Simulation summary

- Hf1 O2 (Pca21, orthorhombic), oxygen divacancy, most favourable atomic arrangement for each defect charge: HSE06 hybrid DFT (remark: not checked against measurements) lowest principal value of the elastic dipole tensor for q = -4, EF = E_VBM (positive = expansive) -5.7 eV, intermediate principal value of the elastic dipole tensor (positive = expansive) for charge state -4, Fermi level at the VBM 14.8 eV, P_max(q = -4, EF = E_VBM), largest eigenvalue of the elastic dipole tensor (positive = expansion) 16.0 eV